Compound, Space group, Case, Functional, Remark, Result
Sr₂In₃, Fdd2, "neutral vacant Sr site, 30-atom cell", HSE06 hybrid DFT, -, average DOS within approximately ±0.4 eV of the Fermi level 0.500 states/eV per atom
Hf₂Ge, I4/mcm, "Nb on the Hf site, 1 in 16", DFT (PBEsol), -, average DOS within approximately ±0.4 eV of the Fermi level 0.432 states/eV per atom
AuCu₆In, P6̄m2, "neutral vacant Cu site (site 2 of 2), 24-atom cell", SCAN+rVV10, -, average DOS within approximately ±0.4 eV of the Fermi level 0.278 states/eV per atom
Ir3Pt2Pd, P-1, -, HSE06 hybrid DFT, -, average DOS within approximately ±0.4 eV of the Fermi level 0.887 states/eV per atom
YPdAuIn, F4̄3m, "neutral Y-on-In antisite defect, 32-atom cell", HSE06 hybrid DFT, -, average DOS within approximately ±0.4 eV of the Fermi level 0.396 states/eV per atom
Sc₄Pt₃Ag, R3̄m, -, SCAN+rVV10, -, average DOS within approximately ±0.4 eV of the Fermi level 0.567 states/eV per atom
Y2ScGaN, P4/mmm, -, HSE06 hybrid DFT, -, average DOS within approximately ±0.4 eV of the Fermi level 0.388 states/eV per atom
CaY₃Ag₄, P4/mmm, "neutral Ag-on-Y antisite defect (site 2 of 3), 32-atom cell", r2SCAN meta-GGA, -, average DOS within approximately ±0.4 eV of the Fermi level 0.659 states/eV per atom
In₃Se₄, P4̄3m, "Al on the In site, 16.7% Al", DFT (PBEsol), -, average DOS within approximately ±0.4 eV of the Fermi level 0.285 states/eV per atom
W₃SnS₇Se, P3m1, "neutral vacant S site (site 3 of 7), 36-atom cell", GFN1-xTB (tight binding), doubtful: it relaxed to a cell whose proportions differ from the given one's by over 8%, average DOS within approximately ±0.4 eV of the Fermi level 0.030 states/eV per atom
Y4AsPSe2, P2/m, "neutral Y vacancy (next to 1 As, 2 P and 3 Se), 32-atom cell", rev-vdW-DF2, -, average DOS within approximately ±0.4 eV of the Fermi level 0.277 states/eV per atom
La₅Pt₂Sn, Fmmm, -, rev-vdW-DF2, -, average DOS within approximately ±0.4 eV of the Fermi level 1.056 states/eV per atom
NbSnPtS6, P3m1, -, TASK, -, average DOS within approximately ±0.4 eV of the Fermi level 0.210 states/eV per atom
HfNb₃V₂N₆, P3m1, "neutral vacant N site (site 1 of 6), 48-atom cell", DFT (PBEsol), -, average DOS within approximately ±0.4 eV of the Fermi level 0.393 states/eV per atom
In5AlN5As, P1, "Zn substituting for In (site 3 of 5), 1 in 10", HSE06 hybrid DFT, -, average DOS within approximately ±0.4 eV of the Fermi level 0.029 states/eV per atom
MgPt₂Ga, P4/mmm, "Ag on the Pt site, 1 in 16", HSEsol, -, average DOS within approximately ±0.4 eV of the Fermi level 0.215 states/eV per atom
Co₇Cu₃, Amm2, -, r2SCAN meta-GGA, -, average DOS within approximately ±0.4 eV of the Fermi level 0.754 states/eV per atom; spin polarization near the Fermi level -63.79 %; maximum spin magnetic moment on a single atom 1.882 μB
cubic Laves phase ScIr₂, -, "Lu on the Sc site, 1 in 8", DFT (PBEsol), -, average DOS within approximately ±0.4 eV of the Fermi level 0.781 states/eV per atom
MoCo₂Al, Fm3̄m, "neutral Mo-on-Co antisite defect, 32-atom cell", DFT (PBEsol), -, average DOS within approximately ±0.4 eV of the Fermi level 0.951 states/eV per atom; spin polarization near the Fermi level -3.05 %; total spin moment per cell 18.32 μB; maximum spin magnetic moment on a single atom 1.229 μB
RuZn₄, I4/m, -, r2SCAN meta-GGA, -, average DOS within approximately ±0.4 eV of the Fermi level 0.331 states/eV per atom
rock-salt HfN, -, "Re on the Hf site, 1 in 16", r2SCAN meta-GGA, -, average DOS within approximately ±0.4 eV of the Fermi level 0.301 states/eV per atom
Ca₂Pd₃Ag, P6₃/mmc, -, TPSS, -, average DOS within approximately ±0.4 eV of the Fermi level 0.414 states/eV per atom
Hf₂CSe, R3m, "Zr on the Hf site (site 1 of 2), 1 in 14", HSE06 hybrid DFT, -, average DOS within approximately ±0.4 eV of the Fermi level 0.140 states/eV per atom
Pt₃In₇, Im3̄m, "vanadium on the In site (4-fold site), 1 in 28", DFT-LDA, -, average DOS within approximately ±0.4 eV of the Fermi level 0.375 states/eV per atom; spin polarization near the Fermi level 25.01 %; maximum spin magnetic moment on a single atom 2.760 μB
Ta₂W₃S₁₀, P1, "O on the S site (site 10 of 10), 1 in 20", r²SCAN+D3(BJ), -, average DOS within approximately ±0.4 eV of the Fermi level 0.276 states/eV per atom
Zr4Ir3Co, Pm, -, r²SCAN+rVV10, -, average DOS within approximately ±0.4 eV of the Fermi level 0.625 states/eV per atom
TaW6Mo, P4/mmm, -, MS-B86bl, -, average DOS within approximately ±0.4 eV of the Fermi level 0.412 states/eV per atom
TiNb₂Sn, P4₂/mmc, "Zr on the Nb site, 1 in 16", HSE06 hybrid DFT, -, average DOS within approximately ±0.4 eV of the Fermi level 0.877 states/eV per atom
HfZrAg, P4/nmm, "Zn on the Ag site, 1 in 8", r2SCAN meta-GGA, -, average DOS within approximately ±0.4 eV of the Fermi level 0.876 states/eV per atom
Ba₄MgSn, P4/mmm, -, DFT (PBEsol), -, average DOS within approximately ±0.4 eV of the Fermi level 0.998 states/eV per atom
AlB2-type VB₂, -, "La on the vanadium site, 1 in 8", optPBE-vdW, -, average DOS within approximately ±0.4 eV of the Fermi level 0.515 states/eV per atom
Ca₆VO₈, Fm3̄m, "Y on the Ca site, 1 in 12", r2SCAN meta-GGA, "doubtful: the average over energy may be far from the value at the Fermi level itself, and can even change the other way", average DOS within approximately ±0.4 eV of the Fermi level 0.130 states/eV per atom